Calculated properties

| Crystal | Case | Functional | Remark | Result |
|---|---|---|---|---|
| the reaction CH3C(O)2CC(C)O* → CH3C(O)O* + CC(C)O* on Mo(110) | - | r²SCAN+rVV10//rev-vdW-DF2 | not checked against measurements | reaction energy for separately adsorbed reactants and products -0.13 eV |
| Ru (0001), bare | reaction Ru(tmm)(CO)3 → Ru(tmm)(CO)3* (between the inhibitors; Ru(tmm)(CO)3 = tricarbonyl(trimethylenemethane)ruthenium) at a full inhibitor layer of isopropanol (bound by iPrOH → C3H7O* + ½ H2; 3.8 per nm²), 1.57 nm² cell | optB88-vdW//r²SCAN+rVV10 | not checked against measurements; other bonds change too | reaction energy before product desorption, relative to the separated reactants -1.33 eV |